{"compound": "yttrium vanadate", "space_group": "Cmmm", "system": "at 7.5 GPa", "experiment": "YVO4 (I41/amd) at ambient pressure: optical gap = 4.0 eV (approximate absorption edge)", "method": "PBE0", "calculated band gap [eV]": 2.8}
{"compound": "SnCd3Se2Te2", "space_group": "C2/m", "system": "on the lattice of SnGe3Se2Te2", "method": "GGA-PBEsol", "density of states within about 0.2 eV of the Fermi energy [states/eV per atom]": 0.140}
{"compound": "Hf3ZrSe8", "space_group": "P-42m", "method": "GGA-PBEsol", "remark": "doubtful", "hole eff. mass (directional harmonic avg.) [mₑ]": 0.622}
{"compound": "Hf3ZrC4", "space_group": "R-3m", "system": "-2.25% uniaxial strain along [0001]", "method": "AM05", "density of states within about 0.2 eV of the Fermi energy [states/eV per atom]": 0.143}